rev-vdW-DF2 run on (101)-oriented alpha-cristobalite SiO₂ with 4.9 Q3 Si-OH surface sites per nm², band of the bend of OH bonded to Hf and Si (one mode per cell) at the reacting site after the step O-HfCl3* + H2S → O-HfCl2(SH)* + HCl (earlier: HfCl4 binds at O-H and loses Cl as HCl), 1.6 nm² supercell (remark: such values missed their lab check in r2SCAN+rVV10; the product may have lower forms) finished: harmonic frequency = 1082 1/cm
PBEsol at r²SCAN's lattice run on c-elemental silicon, S(Si)-Fᵢ complex, charge +1, C1 symmetry, local vibrational mode: the only one, mainly a stretch of Si-F finished: harmonic vibrational frequency (64-site supercell, single k-point) = 782 1/cm